Simulation summary

We ran ωB97M-V//PBE0-D3(BJ) on gaseous Sb(OH)2 and found that its ground-state spin multiplicity (2S+1) is 2.
We ran ωB97M-V//ωB97X-D3(BJ) on gaseous NbF2Cl2⁺ (cation of: dichlorodifluoroniobium) and found that its multiplicity of the electronic ground state is 1.
When gaseous NiHCl3 is calculated with ωB97M-V//ωB97X-D3(BJ) (remark: a species has a lower, rearranged form), the ground-state spin multiplicity (2S+1) is 3.
We ran ωB97M-V//ωB97X-D3(BJ) on gaseous NiCl2(NHMe2)⁻ (anion of: dichloro(dimethylamine)nickel) and found that its multiplicity of the electronic ground state is 2.
When gaseous SeBr is calculated with ωB97M-V//PBE0-D3(BJ), the ground-state spin multiplicity (2S+1) is 2.
We ran ωB97M-V//ωB97X-D3(BJ) on gaseous Cu(OMe)2⁻ (anion of: dimethoxocopper) and found that its multiplicity of the electronic ground state is 1.
When gaseous TiO⁻ (anion of: titanium monoxide) is calculated with ωB97M-V//ωB97X-D3(BJ), the multiplicity of the electronic ground state is 2.
We ran ωB97M-V//ωB97X-D3(BJ) on gaseous Mo(PF3)5⁺ (cation of: pentakis(trifluorophosphine)molybdenum) and found that its multiplicity of the electronic ground state is 2.